Ni impurity at the Σ5 (310)[001] symmetric tilt grain boundary in face-centered cubic Cu (Cu substitutional site, 2.1 Å off the boundary plane, 1 solute/0.81 nm²) was studied in r²SCAN (remark: this method missed its lab check), where its solute segregation energy, referenced to a substitutional site in bulk Cu (negative values favour segregation) equals 0.04 eV.
Within r²SCAN, In segregant at the coincidence interface between Cu(111) and β-Si3N4(0001) (area per solute 0.50 nm², supercell with 9:1 surface cells, rotation angle 0°, in-plane strains in Si3N4 of -0.3% and -0.3%) (remark: not checked against measurements; an idealized interface, with no sites tried inside the Si3N4) is found to have a minimum segregation energy over all sites, relative to a substitutional site in bulk Cu (negative if bound) of -0.41 eV.
interfacial Zr in the Cu(111)/bcc-Ta(110) coincidence-lattice supercell (substituting on the most compressed Cu site, one solute atom per 0.78 nm², matched at 14:10 surface cells, rotated by 10.2°, Ta strained by 3.1% and -2.7%) was studied in r²SCAN (remark: not checked against measurements; an idealized interface, with no sites tried inside the Ta), where its solute segregation energy, referenced to a substitutional site in bulk Cu (negative values favour segregation) equals 0.04 eV.
silicon at the coincidence-lattice interface of copper (111) with the oxygen-terminated (0001) face of α-quartz SiO2 (area per solute 0.66 nm², supercell with 4:1 surface cells, rotation angle 0°, in-plane strains in SiO2 of 2.8% and 2.8%) was studied in PBEsol (remark: not checked against measurements; an idealized interface, with no sites tried inside the SiO2), where its minimum segregation energy over all sites, relative to a substitutional site in bulk Cu (negative if bound) equals -1.54 eV.